First-principles data

According to r2SCAN+rVV10, the reaction EtSH → C2H5S* + H* (by C-H scission; EtSH = ethanethiol) on bare Ru(0001) (1.01 nm² cell) (remark: not checked against measurements) has an energy change from isolated reactants to adsorbed products, surface annealed of -2.23 eV.
At the PBE0-D3(BJ) level, the gas-phase reaction Cu(acac)2 → Cu(acac)(CH3) + CH3C(O)CHCO (acac: acetylacetonate) (remark: not checked against measurements) shows an enthalpy change for the reaction at 298 K of 264.3 kJ mol⁻¹ and an entropy change on reaction at a temperature of 298 K and a pressure of 1 bar of 224 J/(mol K).
At the B3LYP-D4/C-PCM level, the third transition state in the aqueous cleavage of the Si-Si bond of Si(SiH3)(CH3)(OH)-SiH3 (a cluster model of silicon with carbon) by HF2⁻ (3 further explicit waters, etchant at 1 mol/L, associative path; at this point: 3 H transfers) shows a Si–Si_LG distance (LG: leaving group) of 4.096 Å and a magnitude of the imaginary vibrational frequency of 963 cm⁻¹.
According to rev-vdW-DF2, atomic H adlayer on Al-terminated NiAl(100) (1.0 nm² cell) has a WF at 14.1 per nm² of 6.38 eV, a mean Bader charge per adsorbate at 14.1 per nm² of -0.62 e, a WF at 16.1 per nm² of 6.30 eV, a mean Bader charge per adsorbate at 16.1 per nm² of -0.61 e, a WF at 20.1 per nm² of 6.07 eV and a mean Bader charge per adsorbate at 20.1 per nm² of -0.61 e.